Calculated properties

TiIrAl3 (space group Pm-3m) by PBEsol → DOS within ~0.4 eV of EF 0.859 states/eV per atom, spin polarization around the Fermi energy 16.75 %, largest local magnetic moment (spin contribution) 0.292 μ_B
Ir2Mg3Si2Zn (space group P3m1, trigonal), neutral Ir monovacancy (VIr) (site 2 of 2), periodic cell with 32 atoms by TM (remark: doubtful) → DOS within ~0.4 eV of EF 0.190 states/eV per atom
Rh3Ta (space group R-3m, rhombohedral) by r²SCAN → DOS within ~0.4 eV of EF 0.622 states/eV per atom
Br2Nb6Pd3S16 (space group P1, triclinic), pair in the far arrangement by rVV10 → DOS within ~0.4 eV of EF 0.246 states/eV per atom
AlFeO6Sr2 (space group P4/mmm, tetragonal), Ge on the Al site (GeAl), 1 of 4 replaced by HSE06 (remark: doubtful) → DOS within ~0.4 eV of EF 0.084 states/eV per atom, spin polarization around the Fermi energy -25.65 %, net magnetic moment of the simulation cell (spin only) 15.09 μ_B
BLaMn2Si2 (space group P4/mmm, tetragonal), neutral La monovacancy (VLa), periodic cell with 24 atoms by r²SCAN → DOS within ~0.4 eV of EF 0.463 states/eV per atom, spin polarization around the Fermi energy 7.51 %, net magnetic moment of the simulation cell (spin only) 19.07 μ_B, largest local magnetic moment (spin contribution) 2.525 μ_B
Au5GaSn4 (space group P1), As substituting for Sn (site 2 of 4), 1 in 12 by v2-sregTM → DOS within ~0.4 eV of EF 0.399 states/eV per atom
Ge2SiSr5 (space group I4/mcm, tetragonal), neutral interstitial N atom (N_i), periodic cell with 32 atoms by SG4 → DOS within ~0.4 eV of EF 0.628 states/eV per atom
RuIn2BiO8 (space group Cmmm), neutral O vacancy (next to 1 Bi, 1 In and 1 Ru), 24-atom cell by r²SCAN → DOS within ~0.4 eV of EF 0.181 states/eV per atom, spin polarization around the Fermi energy 37.36 %
IrMg3Y4 (space group P4/mmm, tetragonal), Lu on the Y site (LuY) (14-fold site), 1 of 16 replaced by r²SCAN+SOC → DOS within ~0.4 eV of EF 0.751 states/eV per atom
FePd3 (space group I4/mmm, tetragonal), neutral Fe-on-Pd antisite defect (FePd) (site 3 of 3), periodic cell with 32 atoms by PBEsol → DOS within ~0.4 eV of EF 0.868 states/eV per atom, spin polarization around the Fermi energy -44.53 %, net magnetic moment of the simulation cell (spin only) 36.06 μ_B, largest local magnetic moment (spin contribution) 3.308 μ_B
La2Co3Ir (space group R-3m) by PBEsol+SOC → DOS within ~0.4 eV of EF 1.452 states/eV per atom
Cr2MoO6V (space group R3, rhombohedral), neutral vanadium-on-Cr antisite defect (site 1 of 2), periodic cell with 40 atoms by r²SCAN → DOS within ~0.4 eV of EF 0.344 states/eV per atom, spin polarization around the Fermi energy -50.67 %, net magnetic moment of the simulation cell (spin only) 4.52 μ_B, largest local magnetic moment (spin contribution) 2.474 μ_B
GeRu2SiZr (space group I4mm, tetragonal) by PBEsol → DOS within ~0.4 eV of EF 0.484 states/eV per atom, G_Hill 70.96 GPa, isotropic Young's modulus in the Voigt–Reuss–Hill (VRH) scheme 189.6 GPa, max. Γ phonon freq. (computed cell) 437.7 cm^-1, mixing enthalpy with respect to I4/mmm ZrRu2Si2 and I4/mmm ZrRu2Ge2 -6.627 meV/atom, ν_VRH 0.336
NbPt2Ru (space group P4/mmm, tetragonal), neutral Nb-on-Ru antisite defect (NbRu), periodic cell with 32 atoms by r²SCAN → DOS within ~0.4 eV of EF 0.598 states/eV per atom
Cu3Sr5 (space group Fmmm, orthorhombic), Ag on the Cu site (AgCu) (site 3 of 3), 1 of 12 replaced by r²SCAN+D4 → DOS within ~0.4 eV of EF 0.667 states/eV per atom